First-principles data

Q: What does PET-OMAD-S (machine-learned potential) give for Pb$_{2}$Cd$_{3}$SnSe$_{6}$ (P3m1)?
A: The bulk modulus is 57 GPa.

Task: estimate the PET-OMat-S+D3(BJ) (machine-learned potential) result for GaAl$_{4}$As$_{2}$Sb$_{3}$ (I$\bar{4}$m2).
Answer: bulk modulus 59 GPa

Q: What does PET-OMAD-S (machine-learned potential) give for monoclinic KPb2Rb3Zn2 (Pm)?
A: The bulk modulus is 11 GPa.

Task: estimate the MACE-MPA-0 (machine-learned potential) result for Hf$_{4}$MoN$_{3}$ (P6$_{3}$/mmc).
Answer: bulk modulus 253 GPa

Task: estimate the SevenNet-0 (machine-learned potential) result for Hf5ZrN2 (C2).
Answer: bulk modulus 160 GPa

Q: What does DFT-PBEsol give for Sr4BaS5 (I4/mmm)?
A: The bulk modulus is 51 GPa.

Task: estimate the DFT-PBEsol result for Mg5CuNi2O8 (P4/mmm) (remark: doubtful).
Answer: bulk modulus 173 GPa

Task: estimate the MACE-MPA-0 (machine-learned potential) result for ZrCuGe (P4/nmm).
Answer: bulk modulus 115 GPa